Calculated properties

antipolar orthorhombic (Pbca) HfO2 with Si on 6.25% of the cation sites, with the dopants filling adjacent cation planes in turn, normal to the polar phase's c axis, stress-free, Hf30Si2O64 cell by HSE06 on r²SCAN+rVV10 geometries (remark: not checked against measurements) → highest filled level relative to the polar Pca21 phase's (aligned at the anions) 0.01 eV, lowest empty level relative to the polar Pca21 phase's (aligned at the anions) -0.23 eV
antipolar Pbca phase of ZrO₂ with 6.25% of the cations replaced by Y, another 3.12% by Si and 1.56% of the O atoms removed for charge compensation, fully relaxed Zr₂₉Y₂SiO₆₃ supercell, one special quasi-random structure by HSE06 on r²SCAN+rVV10 geometries (remark: not checked against measurements) → highest filled level relative to the polar Pca21 phase's (aligned at the anions) -0.11 eV, lowest empty level relative to the polar Pca21 phase's (aligned at the anions) 0.05 eV
monoclinic (P21/c) HfO2 with Mo on 12.5% of the cation sites and compensating vacancies on 6.25% of the cation sites, stress-free, one quasi-random Hf26Mo4O64 cell by HSE06 on r²SCAN+rVV10 geometries (remark: not checked against measurements) → highest filled level relative to the polar Pca21 phase's (aligned at the anions) 0.05 eV, lowest empty level relative to the polar Pca21 phase's (aligned at the anions) -0.53 eV
monoclinic (P21/c) HfO2 with B on 6.25% of the cation sites and compensating vacancies on 1.56% of the O sites, stress-free, one quasi-random Hf30B2O63 cell by HSE06 on r²SCAN+rVV10 geometries (remark: not checked against measurements) → highest filled level relative to the polar Pca21 phase's (aligned at the anions) -0.08 eV, lowest empty level relative to the polar Pca21 phase's (aligned at the anions) -0.01 eV
non-polar orthorhombic (Pbcn) HfO₂ where Mo fills 6.25% and charge-compensating vacancies fill 3.12% of the cation sites, fully relaxed Hf₂₉Mo₂O₆₄ supercell, one special quasi-random structure by HSE06 on r²SCAN+rVV10 geometries (remark: not checked against measurements) → highest filled level relative to the polar Pca21 phase's (aligned at the anions) -0.33 eV, lowest empty level relative to the polar Pca21 phase's (aligned at the anions) 0.25 eV
cation-anion co-doped Hf₀.₅Zr₀.₅O₂ (Y on 6.25% of metal sites, F on 3.12% of anion sites) in the antipolar orthorhombic Pbca phase, fully relaxed Hf₁₅Zr₁₅Y₂O₆₂F₂ supercell, one special quasi-random structure by HSE06 on r²SCAN+rVV10 geometries (remark: not checked against measurements) → highest filled level relative to the polar Pca21 phase's (aligned at the anions) -0.11 eV, lowest empty level relative to the polar Pca21 phase's (aligned at the anions) -0.16 eV
orthorhombic Hf₀.₅Zr₀.₅O₂ (Pbcn, nonpolar) doped with 6.25 cation% Ta and 3.12 anion% N, fully relaxed Hf₁₅Zr₁₅Ta₂O₆₂N₂ supercell, one special quasi-random structure by HSE06 on r²SCAN+rVV10 geometries (remark: not checked against measurements) → highest filled level relative to the polar Pca21 phase's (aligned at the anions) 0.00 eV, lowest empty level relative to the polar Pca21 phase's (aligned at the anions) 0.20 eV
P21/c ZrO₂ with 18.8% of the cations replaced by Lu, charge-balanced by O vacancies at 4.69% site concentration, fully relaxed Zr₂₆Lu₆O₆₁ supercell, one special quasi-random structure by HSE06 on r²SCAN+rVV10 geometries (remark: not checked against measurements; the polar phase is strongly distorted; the monoclinic phase is strongly distorted) → highest filled level relative to the polar Pca21 phase's (aligned at the anions) -0.09 eV, lowest empty level relative to the polar Pca21 phase's (aligned at the anions) 0.05 eV
P21/c ZrO₂ with 9.38% of the cations replaced by Al and 9.38% by V, fully relaxed Zr₂₆Al₃V₃O₆₄ supercell, one special quasi-random structure by HSE06 on r²SCAN+rVV10 geometries (remark: not checked against measurements; the polar phase is strongly distorted) → highest filled level relative to the polar Pca21 phase's (aligned at the anions) 0.07 eV, lowest empty level relative to the polar Pca21 phase's (aligned at the anions) 0.30 eV
Sn-doped antipolar o-HfO₂ (Pbca) with Sn on 6.25% of cation sites and 3.12% of O sites vacant without charge compensation, fully relaxed Hf₃₀Sn₂O₆₂ supercell, one special quasi-random structure by HSE06 on r²SCAN+rVV10 geometries (remark: not checked against measurements) → highest filled level relative to the polar Pca21 phase's (aligned at the anions) -0.06 eV, lowest empty level relative to the polar Pca21 phase's (aligned at the anions) 0.08 eV
La,Nb co-doped antipolar orthorhombic Pbca ZrO₂ with 12.5% La and 12.5% Nb on the cation sites, fully relaxed Zr₂₄La₄Nb₄O₆₄ supercell, one special quasi-random structure by HSE06 on r²SCAN+rVV10 geometries (remark: not checked against measurements; the polar phase is strongly distorted) → highest filled level relative to the polar Pca21 phase's (aligned at the anions) 0.16 eV, lowest empty level relative to the polar Pca21 phase's (aligned at the anions) -0.38 eV
antipolar orthorhombic Pbca Hf₀.₅Zr₀.₅O₂ with an indium cation fraction of 18.8% and a compensating oxygen-vacancy concentration of 4.69% of O sites, fully relaxed Hf₁₃Zr₁₃In₆O₆₁ supercell, one special quasi-random structure by HSE06 on r²SCAN+rVV10 geometries (remark: not checked against measurements; the polar phase is strongly distorted; a more distorted form of the stress-free polar phase is lower) → highest filled level relative to the polar Pca21 phase's (aligned at the anions) -0.02 eV, lowest empty level relative to the polar Pca21 phase's (aligned at the anions) -0.40 eV
t-phase Hf₀.₅Zr₀.₅O₂ (P42/nmc) with 6.25% Gd (cation-site basis) and 1.56% compensating O vacancies (O-site basis), fully relaxed Hf₁₅Zr₁₅Gd₂O₆₃ supercell, one special quasi-random structure by HSE06 on r²SCAN+rVV10 geometries (remark: not checked against measurements; 4f levels left out) → highest filled level relative to the polar Pca21 phase's (aligned at the anions) -0.06 eV, lowest empty level relative to the polar Pca21 phase's (aligned at the anions) 0.82 eV
Y,Ta co-doped antipolar orthorhombic Pbca Hf₀.₅Zr₀.₅O₂ with 12.5% Y and 12.5% Ta on the cation sites, fully relaxed Hf₁₂Zr₁₂Y₄Ta₄O₆₄ supercell, one special quasi-random structure by HSE06 on r²SCAN+rVV10 geometries (remark: not checked against measurements) → highest filled level relative to the polar Pca21 phase's (aligned at the anions) -0.05 eV, lowest empty level relative to the polar Pca21 phase's (aligned at the anions) -0.15 eV
non-polar orthorhombic (Pbcn) HfO2 with Gd on 6.25% of the cation sites and compensating vacancies on 1.56% of the O sites, stress-free, one quasi-random Hf30Gd2O63 cell by HSE06 on r²SCAN+rVV10 geometries (remark: not checked against measurements; 4f levels left out) → highest filled level relative to the polar Pca21 phase's (aligned at the anions) -0.27 eV, lowest empty level relative to the polar Pca21 phase's (aligned at the anions) -0.20 eV
monoclinic (P21/c) Hf0.5Zr0.5O2 with Sn on 6.25% of the cation sites and uncompensated vacancies on 3.12% of the O sites, stress-free, one quasi-random Hf15Zr15Sn2O62 cell by HSE06 on r²SCAN+rVV10 geometries (remark: not checked against measurements) → highest filled level relative to the polar Pca21 phase's (aligned at the anions) -0.17 eV, lowest empty level relative to the polar Pca21 phase's (aligned at the anions) 0.16 eV